Calculated properties

Crystal  Case  Method  Remark  log10 of the rate constant of the forward reaction in s⁻¹ at 200 °C  log10 of the rate constant of the forward reaction in s⁻¹ at 300 °C  log10 of the rate constant of the forward reaction in s⁻¹ at 400 °C  log₁₀(k_−1/s⁻¹), reverse step, per site with θ = 1 for each reacting adsorbate, T = 300 °C  log10 of the reaction probability per gas-surface collision at 300 °C
reaction Rh(EtCp)(chd)* → Rh(EtCp)* + chd* on Rh(100)  chd: 1,3-cyclohexadiene  harmonic transition-state theory on rev-vdW-DF2  this method missed its lab check on barriers; the path may rise further; only an estimate, as no saddle converged  10.8  11.1  11.3  -11.7  0.0